First-principles data

## Ba2ZnSnN (space group P2_1/m, no. 11)
r²SCAN+rVV10 results
mean Bader charge (Ba): 1.30 e
mean Bader charge (Zn): 0.09 e
mean Bader charge (Sn): -1.01 e
mean Bader charge (N): -1.68 e